First-principles data

When a GB in Ru with boundary plane (11-21) is calculated with LDA (SIESTA, unrelaxed, basis: double-ζ polarised, mesh ang: 28, transmission mesh ang: 130), the specific resistance is 0.3923 fΩ m².
When a Σ = 5 (210) grain boundary in pure copper is calculated with LDA (SIESTA, unrelaxed, minimal basis), the specific resistance is 0.1565 fΩ m².
When the Mo Σ3(111) GB with interstitial S at site 1 and S substituting for Mo at the tight site is calculated with r2SCAN (CP2K, on a learned potential's structure, mesh ang: 28, transmission mesh ang: 130), the specific resistance is 2.147 fΩ m².
We ran LDA (SIESTA, on a learned potential's structure, single-ζ) on a Σ11(113) grain boundary in Rh with N in hole 1, in a 2-fold cell and found that its specific resistance is 0.2987 fΩ m².
We ran LDA (SIESTA, on a learned potential's structure, basis: double-ζ polarised) on the Σ17(410) Cu GB with S_i at site 1 and O_Cu at the tight site and found that its specific resistance is 1.445 fΩ m².
When a Σ17(530) grain boundary in copper containing an interstitial sulfur impurity at site 1 is calculated with LDA (CP2K, on a learned potential's structure), the specific resistance is 0.4802 fΩ m².
When the Ir Σ5(100) twist GB with Cl substituting for Ir at the loose site is calculated with LDA (CP2K, on a learned potential's structure), the specific resistance is 0.7329 fΩ m².
We ran LDA (CP2K, unrelaxed, basis: double-ζ polarised) on a Σ9(221) grain boundary in Mo and found that its specific resistance is 0.888 fΩ m².
When a (10-11) grain boundary in Ru with C in hole 1 and O in hole 2 is calculated with r2SCAN (our DFT code, on a learned potential's structure), the specific resistance is 0.9289 fΩ m².
When a 3-fold supercell of the Σ5(310) GB in W containing B at interstitial position 1 is calculated with LDA (SIESTA, on a learned potential's structure, single-ζ, transmission mesh ang: 220), the specific resistance is 1.048 fΩ m².
We ran r2SCAN (CP2K, on a learned potential's structure, mesh ang: 40, transmission mesh ang: 200) on the Ru grain boundary on (10-11) with its tightly packed Ru atom replaced by O and found that its specific resistance is 0.5344 fΩ m².
We ran r2SCAN (our DFT code, on a learned potential's structure) on a Σ3(112) grain boundary in Mo with C for its roomy atom and O for its tight atom and found that its specific resistance is 2.183 fΩ m².